Calculated properties

1. interstitial H atom near the interface of Si3N4 with GaN(1-100), distance to interface 2 = 0.8 Å, in a-Si3N4, CN(N) = 1 at q = +1, CN(Ga) = 1 and CN(Si) = 1 at q = -1: r2SCAN (remark: one site in one model; a metastable level in HSE06; the same calculation in HSE06 missed its lab check) Fermi level position above the GaN VBM where the stable charge state changes between 0 and -1 1.22 eV
2. oxygen vacancy with an added hydrogen atom near the interface of SiO2 deposited on the polar faces of GaN, 1.4 Å into amorphous SiO2 from interface 2 (N face, (000-1), of GaN): HSE06 (remark: one site in one model; one charge is only metastable; the passivant doesn't stay bonded at the defect; its depth differs with its charge; this method missed its lab check) Fermi level position above the GaN VBM where the stable charge state changes between +1 and -1 3.66 eV
3. interstitial H atom near the interface of Al2SiO5 with GaN(0001), 3.3 Å into amorphous Al2SiO5 from interface 2, N face (000-1) of GaN against Al2SiO5, bonded to 1 O at charge +1 and to 2 Al at charge -1: HSE06 (remark: one site in one model; a metastable level; includes a wider rearrangement of the stack; not converged with the cell's size; this method missed its lab check) Fermi level position above the GaN VBM where the stable charge state changes between 0 and -1 0.83 eV, trap depth below the GaN conduction band edge, 0/-1 transition 2.38 eV, defect level (0/-1) above EV of a-Al2SiO5 1.73 eV, trap level (0/-1) below EC of a-Al2SiO5 3.98 eV